An O atom (bonded to 1 In and 2 Ga; 3.28 Å from the defect) at an O vacancy (charge 0; the missing O was bonded to 3 In and 1 Zn; nearest metals In at 1.7 Å, Zn at 1.7 Å, In at 2.3 Å, In at 2.6 Å and Ga at 3.6 Å) in InGaZnO₄ in the amorphous phase was studied in r2SCAN (remark: not checked against measurements; a learned potential made the glass; with the core hole its sign may differ), where its initial-state O 1s binding-energy shift (relative to its element's mean in the defect-free film) equals 0.31 eV and its initial-state O 1s binding-energy shift (relative to the same atom without the defect) equals 0.14 eV.